Simulation summary

## 4H-SiC, doped with 10^19.2 cm⁻³ Al, grown at 2000 °C with anion share 1
HSE06 with charged-cell correction results
acceptor energy level: 0.213 eV

## solid solution of 50 mol% GaP in GaAs, Be-doped at a level of 10^18.55 cm⁻³, grown under hydrogen (10^−1 bar, 800 °C, anion share 0.57) and thermally annealed at 550 °C
HSE (33% exact exchange) with charged-cell correction results
acceptor energy level: 0.0298 eV

## CuGaSe2, doped with 10^18.8 cm⁻³ Na, grown at 650 °C with anion share 1 and copper share 1
VASP (PBEsol with hybrid band edges) results
acceptor energy level: 0.0408 eV
log10 of the compensating charge density in cm⁻³: 19.93
supersaturation (μ − μ_sat): -0.0595 eV

## aluminum-doped GeO2 with a dopant concentration of 10^18 cm⁻³, grown at 1000 °C with anion share 0.9 and a hydrogen partial pressure of 10^0 bar
VASP (PBEsol with hybrid band edges) results
remark: hydrogen from H2 or its compound with the anion, whichever gives it the lower chemical potential
acceptor energy level: 0.313 eV

## sodium-doped Cu2O with a dopant concentration of 10^18 cm⁻³, grown at 880 °C with anion share 0.5 and a hydrogen partial pressure of 10^0 bar
VASP (PBEsol) results
remark: hydrogen from H2 or its compound with the anion, whichever gives it the lower chemical potential
acceptor energy level: 0.145 eV

## Ge, doped with 10^20.25 cm⁻³ Ga, grown at 900 °C
HSE (25% exact exchange in Si, 33% in Ge) results
acceptor energy level: 0.00983 eV

## lithium-doped ZnO with a dopant concentration of 10^17.8 cm⁻³, annealed at 750 °C after growth at 800 °C, an anion share of 1 and a hydrogen partial pressure of 10^−1 bar
HSE with 33% exact exchange results
remark: hydrogen from H2 or its compound with the anion, whichever gives it the lower chemical potential
acceptor energy level: 0.499 eV

## GaN, doped with 10^16 cm⁻³ Mg, grown at 1050 °C with anion share 1
VASP (PBEsol with hybrid band edges) results
acceptor energy level: 0.529 eV